Simulation summary

Compound  Case  Functional  Remark  Quadrupole coupling C_Q of ⁷¹Ga [MHz]
a-Ga-Zn-O (cation ratio Ga:Zn = 1:1)  Ga atom (bonded to 4 O at 1.81 to 1.90 Å) (the 2nd highest in coupling of 3 such), non-defective cell, melt-quench realization 3  LAK on r2SCAN geometries  such values missed their lab check; a learned potential made the glass; the sign means little, as η is near 1  15.6